bare (110) surface of NiAl, ordered monolayer of the thiol C12H23F3S (R-SH → RS* + ½ H2, R = 12,12,12-trifluorododecyl)
functional: BEEF-vdW on rev-vdW-DF2 geometries
remark: this kind of calculation missed its lab check
most favourable monolayer density in terms of energy per molecule (of 2.89, 3.46 and 4.33): 3.46 molecules/nm²